Calculated properties

According to PBEsol, a neutral Ge vacancy defect in hexagonal Ti5Ge3O (space group P63/mcm) (relative to the pure elements, supercell of 36 atoms) has an energy of formation of 3.49 eV.
According to LDA, a neutral As vacancy (next to 2 Ga and 2 In) in In3GaAl2As6 (space group Cm) (36-atom cell, from the pure elements) (remark: doubtful: it includes the strain energy of another functional's geometry) has an energy of formation of 2.86 eV.
At the r2SCAN level, a neutral Al vacancy defect (site 1 of 2) in trigonal AlB2P3 (space group P3m1) (relative to the pure elements, supercell of 36 atoms) shows an energy of formation of 1.50 eV.
At the PET-OMAD-S (machine-learned potential) level, a neutral Se vacancy defect (site 1 of 2) in monoclinic Cd8S3Se3Te2 (space group Pm) (relative to the pure elements, supercell of 32 atoms) shows an energy of formation of 2.58 eV.
At the r2SCAN level, neutral antisite Ru on the W sublattice (next to 4 Pt, 4 Ru and 4 W) in orthorhombic W3Ru3Pt2 (space group Pmmm) (relative to the pure elements, supercell of 32 atoms) shows an energy of formation of -0.07 eV.
According to r2SCAN, a neutral Mo vacancy defect (site 2 of 2) in tetragonal Nb5Mo3 (space group P4/mmm) (32-atom supercell, Nb-rich conditions) has an energy of formation of 2.65 eV.
At the r2SCAN level, a neutral In vacancy defect (site 2 of 2) in tetragonal In4Ga3Sb7 (space group I-4m2) (relative to the pure elements, supercell of 28 atoms) shows an energy of formation of 2.77 eV.
At the r2SCAN level, a neutral H interstitial in RbLiTe (space group P4/nmm) (48-atom cell, from the pure elements) shows an energy of formation of 1.97 eV.